Simulation summary

Q: What does DFT-HSE06 give for MgHgZn2Te4 (C2)?
A: The energy per atom referenced to the I4̄2m atomic arrangement is -4.497 meV per atom.

Task: estimate the Stillinger-Weber (force field) result for Hg₄SSeTe₂ (#5).
Answer: energy per atom referenced to the I4̄2m atomic arrangement -5.285 meV per atom

Q: What does SCAN+rVV10 give for Li₂HgSiSe₄ (#5) (remark: doubtful: it includes the strain energy of another functional's geometry)?
A: The energy per atom referenced to the I4̄2m atomic arrangement is 1.501 meV per atom.

Task: estimate the MS-PBEl result for Cu2HgGeTe4 (Aem2) (remark: doubtful: it includes the strain energy of another functional's geometry).
Answer: energy per atom referenced to the I4̄2m atomic arrangement 51.72 meV per atom

Q: What does DFT-r2SCAN give for CdHg3S4 (Amm2)?
A: The energy per atom referenced to the I4̄2m atomic arrangement is -0.406 meV per atom.

Task: estimate the PET-OMat-S (machine-learned potential) result for Cu₃SbSe₄ (#38).
Answer: energy per atom referenced to the I4̄2m atomic arrangement 34.40 meV per atom

Task: estimate the PET-OMat-S (machine-learned potential) result for PbCd₂HgSe₄ (#5).
Answer: energy per atom referenced to the I4̄2m atomic arrangement 0.922 meV per atom

Q: What does DFT-HSE06 give for CuCd₂ScTe₄ (#5)?
A: The energy per atom referenced to the I4̄2m atomic arrangement is -2.288 meV per atom.

Task: estimate the PET-MAD-S 1.6 (machine-learned potential) result for Cu₃AsSe₄ (#25).
Answer: energy per atom referenced to the I4̄2m atomic arrangement 53.02 meV per atom

Q: What does DFT-HSE06 give for Cu2CdGeS4 (C2)?
A: The energy per atom referenced to the I4̄2m atomic arrangement is 13.94 meV per atom.

Task: estimate the GAM result for Cu₂CaGeTe₄ (#39) (remark: doubtful: it includes the strain energy of another functional's geometry).
Answer: energy per atom referenced to the I4̄2m atomic arrangement 57.46 meV per atom

Q: What does DFT-HSE06 give for Rb₂ZnGeSe₄ (#125)?
A: The energy per atom referenced to the I4̄2m atomic arrangement is 10.01 meV per atom.